Calculated properties

According to LDA, Ta20N19 (R-3m) (compare: mixture) has a volume in LDA of 10.61 Å³ per atom and a formation energy in LDA of -1.496 eV per atom.
According to LDA, Al13O20 (C2/m) (compare: mixture) has a volume in LDA of 9.37 Å³ per atom, a formation energy in LDA of -3.295 eV per atom and a largest moment on an atom in LDA of 0.19 μB.